Simulation summary

formula, method, binding energy between the layers [meV/Å^2], separation between the two sheets [Å], interface dipole [eV]
Bi2Te2S on PtSeS, r2SCAN+rVV10, 14.83, 3.453, -0.198